First-principles data

| Crystal | Symmetry | Theory | Remark | Vickers hardness (empirical estimate) [GPa] | Longitudinal speed of sound in a polycrystal [km/s] | Transverse speed of sound in a polycrystal [km/s] | Elastic Debye temperature [K] | experiment |
|---|---|---|---|---|---|---|---|---|
| zinc-blende GaSb | F-43m | PBEsol | - | 4.624 | 4.062 | 2.344 | 253.6 | hardness = 450 kgf/mm² (zincblende), longitudinal speed of sound = 4.26 km/s (298 K), transverse speed of sound = 2.52 km/s, Debye temperature = 269 K (cubic, 300 K) |
| SC16 GaAs | - | LDA | doubtful: the k-mesh, or the interpolation on it, may be too coarse | 4.366 | 4.372 | 2.219 | 270.7 | GaAs (F-43m): microindentation hardness = 7.5 GPa, longitudinal speed of sound = 5.15 km/s (acoustic velocity for backward Brillouin scattering), transverse speed of sound = 3.35 km/s (300 K); GaAs (cubic, F-43m): Debye temperature = 344 K |
| c-Si | - | GFN1-xTB (tight binding) | - | 7.100 | 8.316 | 4.708 | 556.4 | microindentation hardness = 1150 kgf/mm², longitudinal speed of sound = 8.99 km/s (single crystal), transverse speed of sound = 5845 m/s (diamond, 298 K), Debye temperature = 640 K (diamond, 300 K) |
| α-Sn | Fd3̄m | SevenNet-l3i5 (machine-learned potential) | - | 0.901 | 2.547 | 1.056 | 106.9 | Debye temperature = 210 K (gray, calorimetric, low-temperature limit); Sn (I41/amd): Vickers hardness = 5 kgf/mm² (typical value), longitudinal speed of sound = 3320 m/s, or 3.32 km/s (298 K, rolled), transverse speed of sound = 1.67 km/s (293 K, isotropic solid) |
| InSb-I | - | PBE | - | 2.998 | 3.430 | 1.913 | 191.7 | Knoop hardness = 223 kgf/mm² (zincblende, 300 K), longitudinal speed of sound = 3.59 km/s (293 K), transverse speed of sound = 1.91 km/s (293 K), Debye temperature = 200 K (zincblende, from elastic constants) |
| zinc blende GaP | - | PET-OMAD-S (machine-learned potential) | - | 6.812 | 5.773 | 3.294 | 400.8 | Knoop hardness = 964 kgf/mm², or 9.45 GPa (zincblende), longitudinal speed of sound = 6.32 km/s (298 K), transverse speed of sound = 3.75 km/s, Debye temperature = 446 K (sphalerite) |
| InN | F4̄3m | MACE-MPA-0 (machine-learned potential) | - | 7.080 | 5.138 | 2.666 | 351.0 | InN (P63mc): Vickers hardness = 11.2 GPa; InN (wurtzite, P63mc): Debye temperature = 660 K (calorimetric, calorimetry) |
| ZB InAs | - | PBE | - | 3.812 | 3.929 | 2.179 | 233.5 | Knoop hardness = 3.74 GPa (300 K), longitudinal speed of sound = 4.2 km/s, transverse speed of sound = 2.35 km/s, Debye temperature = 251 K (zincblende, 0 K, from elastic constants) |